Computed values

Crystal & Symmetry & Case & Method & Result \\
\hline
RePtSe$_{2}$Te$_{2}$ & - & two-dimensional (2D) nanosheet & LDA (VWN) & density of states within about 0.2 eV of the Fermi level 0.523 states/eV per atom \\
BC$_{2}$V$_{6}$ & #148 & - & DFT-PBEsol & density of states within about 0.2 eV of the Fermi level 0.833 states/eV per atom \\
Ti$_{2}$Ta$_{3}$V$_{3}$ & #71 & external pressure of 5 GPa & DFT-PBEsol & density of states within about 0.2 eV of the Fermi level 1.552 states/eV per atom \\
NiRuCu$_{3}$ & #44 & +1.12% [010]/[100] shear strain & HISS & density of states within about 0.2 eV of the Fermi level 0.451 states/eV per atom; energy relative to the unstrained cell 0.487 meV/atom; shear stress 1.223 GPa \\
AuCuZn$_{4}$ & #12 & - & BEEF-vdW & density of states within about 0.2 eV of the Fermi level 0.239 states/eV per atom \\
CeRuFe & #74 & - & DFT-PBEsol & density of states within about 0.2 eV of the Fermi level 1.374 states/eV per atom; spin polarisation near the Fermi level -33.01 %; largest spin moment on one atom 1.842 μB \\
V$_{2}$CrMo & #123 & in the V$_{2}$CrMn lattice & DFT (r2SCAN) & density of states within about 0.2 eV of the Fermi level 0.650 states/eV per atom; mean Fermi velocity 6.358 10⁵ m/s; shear modulus (Hill average) 96.79 GPa; Young's modulus (Hill average) 266.1 GPa; elastic constant C11 475.7 GPa; elastic constant C12 341.1 GPa \\
BaLa$_{2}$Ir & #166 & under biaxial strain of +1% in the (0001) plane & hybrid DFT (HSE06) & density of states within about 0.2 eV of the Fermi level 0.761 states/eV per atom; energy relative to the unstrained cell 1.619 meV/atom; mean in-plane stress, positive in tension 0.631 GPa \\